Calculated properties

Formula; Space group; System; experiment; Theory; Remark; Result
3R-silver indium oxide; -; under biaxial strain of -0.5% in the (0001) plane; -; PBE; doubtful: the gap is so narrow that the bands may be inverted; hole mass (harmonic mean over directions) 0.950 m_e
zinc-blende ZnSe; F-43m; at 1.5 GPa; ZnSe (F-43m) at ambient pressure: hole mass = 0.6 m_e (density-of-states); PBEsol; -; hole mass (harmonic mean over directions) 0.223 m_e
ordered Ga0.5Al0.5N; Pmc21; -; -; r²SCAN+D3(BJ); -; hole mass (harmonic mean over directions) 0.624 m_e
ordered Na1.75Li0.25Se; P-43m; -; -; PBEsol; doubtful; hole mass (harmonic mean over directions) 0.734 m_e
YScAlN3; P3m1; -; -; r2SCAN; -; hole mass (harmonic mean over directions) 0.441 m_e
InGaAlP3; P3m1; +2.4% uniaxial strain along [0001], other dimensions held; -; PBE; -; hole mass (harmonic mean over directions) 0.234 m_e
low quartz (silica); -; -; -; mBJ; doubtful; hole mass (harmonic mean over directions) 4.029 m_e
zincblende aluminum phosphide; -; 4 GPa; -; PBEsol; -; "hole mass (harmonic mean over directions) 0.351 m_e; shear modulus (Hill average) 45.53 GPa; Young's modulus (Hill average) 119.0 GPa; elastic constant C11 142.7 GPa; elastic constant C12 83.06 GPa"
Pb3CdTe4; R-3m; -; -; PBEsol; doubtful: the gap is so narrow that the bands may be inverted; hole mass (harmonic mean over directions) 0.235 m_e
cristobalite-type BPO4; I-4; -; -; PW91; doubtful; hole mass (harmonic mean over directions) 3.753 m_e
B2AsSb; R3m; +1.5% uniaxial strain along [0001], other dimensions held; -; PBEsol; -; "hole mass (harmonic mean over directions) 0.225 m_e; energy relative to the unstrained cell 3.085 meV/atom; uniaxial stress, positive in tension 4.152 GPa"
B2NP; P-4m2; -; -; PBEsol; -; "hole mass (harmonic mean over directions) 0.300 m_e; shear modulus (Hill average) 212.3 GPa; Young's modulus (Hill average) 490.2 GPa; elastic constant C11 523.3 GPa; elastic constant C12 52.76 GPa"
ordered Mg0.5Hg0.5Se; P3m1; -; -; PBEsol; doubtful: the gap is so narrow that the bands may be inverted; hole mass (harmonic mean over directions) 0.116 m_e
AlH3 (alane); R-3c; 20 GPa; -; revPBE+D3(BJ); -; hole mass (harmonic mean over directions) 0.623 m_e
Na2O; Fm-3m; at 5 GPa; -; PBE+D3; doubtful; hole mass (harmonic mean over directions) 1.347 m_e
ordered Mg0.5Zn0.5O; P-4m2; under biaxial strain of +2% in the (100) plane; -; PBE+rVV10L; -; "hole mass (harmonic mean over directions) 0.773 m_e; energy relative to the unstrained cell 6.269 meV/atom; mean in-plane stress, positive in tension 4.267 GPa"
Na2HgSe2; I4/mmm; -; -; PBE; doubtful; hole mass (harmonic mean over directions) 0.978 m_e
TiSiO4; Cmmm; -; -; PBEsol; -; "hole mass (harmonic mean over directions) 1.782 m_e; shear modulus (Hill average) 151.8 GPa; Young's modulus (Hill average) 380.7 GPa; Poisson's ratio (Hill average) 0.254; longitudinal speed of sound in a polycrystal 10.38 km/s"
rutile magnesium fluoride; P42/mnm; -; -; PBE+D3(BJ); -; hole mass (harmonic mean over directions) 3.008 m_e
CaCN2 (calcium cyanamide); R-3m; 6 GPa; -; r2SCAN; -; hole mass (harmonic mean over directions) 0.809 m_e
AlBN2; P3m1; -2.25% [1-100] uniaxial strain; -; PBEsol; -; "hole mass (harmonic mean over directions) 0.853 m_e; shear modulus (Hill average) 146.7 GPa; Young's modulus (Hill average) 370.9 GPa; energy relative to the unstrained cell 5.093 meV/atom; uniaxial stress, positive in tension -8.932 GPa"
AlAs (aluminum arsenide); -; -3% [111] uniaxial strain; -; PBE; -; "hole mass (harmonic mean over directions) 0.234 m_e; energy relative to the unstrained cell 8.276 meV/atom; uniaxial stress, positive in tension -3.696 GPa"
ZnTe (zinc telluride); -; +3% [111] uniaxial strain; unstrained ZnTe (F-43m): hole mass = 0.68 m_e; vdW-DF-C09; -; "hole mass (harmonic mean over directions) 0.181 m_e; energy relative to the unstrained cell 5.802 meV/atom; uniaxial stress, positive in tension 2.179 GPa"
ordered Sc0.5Ga0.5N; R-3m; -; -; r²SCAN+rVV10; -; hole mass (harmonic mean over directions) 0.637 m_e